## amorphous Si3N4 with 4.3 NH2 and 4.3 NH per nm², reaction [C5H7O2]* + HfCp(NMe2)3 → NMe2* + [C5H7O2]Hf(C5H5)(NMe2)2 (HfCp(NMe2)3 = (cyclopentadienyl)tris(dimethylamido)hafnium) at a full inhibitor layer of acetylacetone (enol) (bound by Hacac + NH2* → C5H7O2* + NH3; 3.4 per nm²), less one molecule per cell,, 1.16 nm² cell
ωB97M-V//r2SCAN+rVV10 results
remark: not checked against measurements; from a constrained structure, not a true saddle; its edge-sharing tetrahedra may be unusually reactive; one patch of a glass that a learned potential made; the slab has a lower form
apparent barrier (transition state vs. separated reactants): 3.31 eV
activation energy from the adsorbed state: 4.37 eV

## a-SiO2 (4.1 OH/nm²), reaction OH* + phenol → OPh* + H2O, slab cell with a surface area of 1.45 nm²
r2SCAN+rVV10 results
remark: this method missed its lab check on barriers; one patch of a glass that a learned potential made; the slab has a lower form
apparent barrier (transition state vs. separated reactants): 0.38 eV

## a-HfO2 (6.7 OH/nm²), reaction [C2H5O]* + HfCp(NMe2)3 → NMe2* + [C2H5O]Hf(C5H5)(NMe2)2 (HfCp(NMe2)3 = (cyclopentadienyl)tris(dimethylamido)hafnium) at a full inhibitor layer of ethanol (bound by EtOH + OH* → C2H5O* + H2O; 5.9 per nm²), slab cell with a surface area of 1.19 nm²
rev-vdW-DF2//r2SCAN+rVV10 results
remark: not checked against measurements; a higher saddle may lie on the way; from a constrained structure, not a true saddle; one patch of a glass that a learned potential made; the constraint may raise the top
apparent barrier (transition state vs. separated reactants): 2.57 eV
activation energy from the adsorbed state: 3.27 eV

## a-Y2Si2O7, reaction Y-O + H2O → Y-OH + H-O of one molecule with one Y-O bond, for one 2.19 Å bond chosen as representative, with 7 O around the Y under attack and 1 Si plus 2 Y around the leaving O, at 108° and 141° to the bond
r2SCAN+rVV10 results
remark: barely checked against measurements; a learned potential made the glass; other bonds change too; probably about 0.2 eV too low, to judge by coupled cluster on molecules; the search is unsure in glasses with a metal; the attacked bond doesn't fully break
TS energy (relative to the isolated molecule and bare glass): 0.61 eV
transition-state energy above the molecule's lowest state beside the bond: 0.33 eV

## amorphous Al2O3 with 7.2 OH per nm², reaction O-H* + Ru(C6H6)(chd) → O-Ru(chd)(C6H6·H)* (Ru(C6H6)(chd) = (benzene)(1,3-cyclohexadiene)ruthenium), 1.11 nm² cell
optB88-vdW//r2SCAN+rVV10 results
remark: r2SCAN+rVV10 missed its lab check on barriers; a lower path may exist; one patch of a glass that a learned potential made; the slab has a lower form
apparent barrier (transition state vs. separated reactants): 0.79 eV

## amorphous TiO2 with 4.1 OH per nm², reaction MoCl5 → MoCl4* + Cl* at a full inhibitor layer of bis(dimethylamino)dimethylsilane (bound by SiMe2(NMe2)2 + H* → SiC4H12N* + C2H7N; 2.0 per nm²), less one molecule per cell,, 1.46 nm² cell
r2SCAN+rVV10 results
remark: not checked against measurements; from a constrained structure, not a true saddle; one patch of a glass that a learned potential made
apparent barrier (transition state vs. separated reactants): -1.12 eV
activation energy from the adsorbed state: 0.42 eV
inhibitor-induced shift in transition-state energy (inhibited minus uninhibited surface, each at its best site): 0.29 eV

## W (110), bare, reaction [C2H5O]* + Mo(CO)6 → [C2H5O]Mo(CO)5* + CO at a full inhibitor layer of ethanol (bound by EtOH → C2H5O* + ½ H2; 6.7 per nm²), slab cell with a surface area of 1.48 nm²
r2SCAN+rVV10 results
remark: not checked against measurements; from a constrained structure, not a true saddle
apparent barrier (transition state vs. separated reactants): 4.35 eV
activation energy from the adsorbed state: 4.77 eV

## hydroxylated monoclinic ZrO2(-111) with 4.5 bridging OH nm⁻², reaction [C6H6N]* + Ru(tmm)(CO)3 → [C6H6N]Ru(tmm)(CO)2* + CO (Ru(tmm)(CO)3 = tricarbonyl(trimethylenemethane)ruthenium) at a full inhibitor layer of aniline (bound by aniline + OH* → C6H6N* + H2O; 2.3 per nm²), less one molecule per cell,, slab cell with a surface area of 1.33 nm²
HSE06-D3(BJ)//r2SCAN+rVV10 results
remark: not checked against measurements; an unconfirmed saddle
apparent barrier (transition state vs. separated reactants): 0.97 eV
activation energy from the adsorbed state: 2.07 eV

## Cu (111), bare, reaction [C5H4N]* + Ru(dmbd)(CO)3 → [C5H4N]Ru(dmbd)(CO)2* + CO (Ru(dmbd)(CO)3 = tricarbonyl(2,3-dimethylbutadiene)ruthenium) at a full inhibitor layer of pyridine (bound by pyridine → C5H4N* + ½ H2; 4.7 per nm²), slab cell with a surface area of 1.48 nm²
rev-vdW-DF2//r2SCAN+rVV10 results
remark: not checked against measurements; from a constrained structure, not a true saddle
apparent barrier (transition state vs. separated reactants): 2.43 eV
activation energy from the adsorbed state: 2.88 eV

## Ru (0001), bare, reaction [C2H5O]* + Ru(chd)(CO)3 → [C2H5O]Ru(chd)(CO)2* + CO (Ru(chd)(CO)3 = tricarbonyl(1,3-cyclohexadiene)ruthenium) at a full inhibitor layer of ethanol (bound by EtOH → C2H5O* + ½ H2; 5.7 per nm²), less one molecule per cell,, slab cell with a surface area of 1.57 nm²
optB88-vdW//r2SCAN+rVV10 results
remark: not checked against measurements; from a constrained structure, not a true saddle; the top may be a constrained point on the way into the layer
apparent barrier (transition state vs. separated reactants): 0.16 eV

## bare TiN(100), reaction [C4H9S]* + Hf(NMe2)4 → NMe2* + [C4H9S]Hf(NMe2)3 (Hf(NMe2)4 = tetrakis(dimethylamido)hafnium) at a full inhibitor layer of butanethiol (bound by BuSH → C4H9S* + ½ H2; 5.6 per nm²), less one molecule per cell,, 1.78 nm² cell
optB88-vdW//r2SCAN+rVV10 results
remark: not checked against measurements; from a constrained structure, not a true saddle; the reference layer relaxed to a lower form
apparent barrier (transition state vs. separated reactants): 2.67 eV

## Pt (111), bare, reaction Hf(MeCp)2Me2 → C14H19Hf* + H* (by C-H scission; Hf(MeCp)2Me2 = dimethylbis(methylcyclopentadienyl)hafnium), slab cell with a surface area of 1.07 nm²
RPBE//r2SCAN+rVV10 results
remark: r2SCAN+rVV10 missed its lab check on barriers; a lower path may exist; its electronic state is in doubt
apparent barrier (transition state vs. separated reactants): 1.58 eV

## borophosphosilicate glass with three B and two P to 14 Si (modelled as Si28B6P4O75), reaction Si-O + H2O → Si-OH + H-O of one molecule with one Si-O bond, at one 1.62 Å bond picked as typical, with the attacked Si bonded to 4 O, and the leaving O to 2 Si at an angle of 143° to the bond
rev-vdW-DF2 on r2SCAN+rVV10 geometries results
remark: barely checked against measurements; the glass is a bond-switching model; probably about 0.2 eV too low, to judge by coupled cluster on molecules
TS energy (relative to the isolated molecule and bare glass): 1.37 eV
transition-state energy above the molecule's lowest state beside the bond: 1.56 eV

## W native oxide, modeled as a-WO3 with 4.1 OH/nm², reaction O-[C5H13O2Si]* + Ru(EtCp)2 → O-Ru(EtCp)* + [C5H13O2Si]EtCp (Ru(EtCp)2 = bis(ethylcyclopentadienyl)ruthenium) at a full inhibitor layer of trimethoxy(propyl)silane (bound by Si(nPr)(OMe)3 + H* → SiC5H13O2* + CH4O; 2.0 per nm²), less one molecule per cell,, slab cell with a surface area of 1.46 nm²
rev-vdW-DF2//r2SCAN+rVV10 results
remark: not checked against measurements; from a constrained structure, not a true saddle; one patch of a glass that a learned potential made
apparent barrier (transition state vs. separated reactants): 4.27 eV
activation energy from the adsorbed state: 5.26 eV

## Cu2O(100) model of the Cu native oxide, with 5.6 bridging OH sites per nm², reaction HfCl4 → HfCl3* + Cl* at a full inhibitor layer of butanethiol (bound by BuSH + OH* → C4H9S* + H2O; 5.6 per nm²), slab cell with a surface area of 1.43 nm²
rev-vdW-DF2//r2SCAN+rVV10 results
remark: not checked against measurements; from a constrained structure, not a true saddle
apparent barrier (transition state vs. separated reactants): 3.79 eV
activation energy from the adsorbed state: 4.07 eV
inhibitor-induced shift in transition-state energy (inhibited minus uninhibited surface, each at its best site): 4.59 eV

## a-Ta2O5 (4.7 OH/nm²), reaction [C4H9S]* + MoO2Cl2 → Cl* + [C4H9S]MoO2Cl at a full inhibitor layer of butanethiol (bound by BuSH + OH* → C4H9S* + H2O; 3.1 per nm²), slab cell with a surface area of 1.27 nm²
ωB97M-V//r2SCAN+rVV10 results
remark: not checked against measurements; an unconfirmed saddle; one patch of a glass that a learned potential made; the slab has a lower form
apparent barrier (transition state vs. separated reactants): -0.44 eV
activation energy from the adsorbed state: 0.58 eV

## amorphous Si4O5N2, reaction Si-O + HF → Si-F + H-O of one molecule with one Si-O bond, lowest found in a search over such bonds
r2SCAN+rVV10 results
remark: barely checked against measurements; a learned potential made the glass; probably about 0.2 eV too low, to judge by coupled cluster on molecules
TS energy (relative to the isolated molecule and bare glass): 0.10 eV

## Mo (110), bare, reaction [O]* + MoCp2H2 → H* + [O]MoH(C5H5)2 (MoCp2H2 = bis(cyclopentadienyl)dihydridomolybdenum) at a full inhibitor layer of acetic acid (bound by AcOH → C2H3O* + O* + ½ H2; 3.9 per nm²), less one molecule per cell,, slab cell with a surface area of 1.54 nm²
optB88-vdW//r2SCAN+rVV10 results
remark: not checked against measurements; a spectator ligand has slipped on or left its metal; from a constrained structure, not a true saddle
apparent barrier (transition state vs. separated reactants): -0.92 eV
activation energy from the adsorbed state: 0.32 eV